DFT-r2SCAN run on W2Si (133) surface in Fddd finished: surface energy = 2.72 J/m^2
DFT-r2SCAN run on HfZr7V16O56 in R-3 finished: net magnetic moment μ = 0.00 μ_B/atom